Simulation summary

crystal & space group & system & functional & result \\
\hline
Ba2O5Sc2 & Pbam & - & r²SCAN & calculated band gap Eg 3.12 eV \\
Co2Mn4Pd3 & C2/m & - & GGA-PBEsol & magnetization M 1.81 μ_B/atom \\
2H-NbS2 & - & +1.5% strain along [1-100], no Poisson relaxation & r²SCAN+D3(BJ) & average nearest-neighbor distance ⟨dNN⟩ 2.474 Å; d_min(S–first shell) 2.474 Å; distance from sulfur to the furthest atom in its first coordination sphere 2.482 Å \\
CoMn2Pd9 & I4/mmm & 56% unlike-species pairs, I4/mmm ordering & r²SCAN & magnetization M 1.07 μ_B/atom \\